DFT results

At the PBEsol level, ordered In0.25Ga0.75Sb [P-4m2] (remark: without LO-TO splitting) shows a highest Γ-point phonon frequency of 214 cm^-1.

At the r2SCAN level, HfSiS4 [I41/amd] shows an ε(0) of 13.8.

According to r2SCAN, In4Sn2TeS [I-4] (remark: without LO-TO splitting) has a highest Γ-point phonon frequency of 211 cm^-1.

According to r²SCAN+SOC, InGaB3P5 [Cm] has an orientationally averaged effective hole mass (harmonic average) of 0.330 m_0.

According to PET-OMat-S+D3(BJ) (machine-learned potential), MgCd3HgSe5 [R3m] has a ΔE_f of -0.60 eV/atom.

According to r2SCAN, W4Nb3 [R-3m] has a phonon-limited basal-plane resistivity at 300 K of 4.797 micro-ohm cm, a c-axis ρ_e-ph at 300 K of 5.225 micro-ohm cm, a λ_ep of 0.208 and an average distance an electron travels between collisions at 300 K of 19.86 nm.

At the PET-OMat-S (machine-learned potential) level, LaCuTe [P-6m2] shows a lowest ω_opt(Γ) (< 0 if imaginary) of -53.58 cm^-1.

At the PBEsol level, Sc2ZrGaC [P4/mmm] (at the lattice parameters of Sc2TiGaC) shows a lowest ω_opt(Γ) (< 0 if imaginary) of 139.4 cm^-1.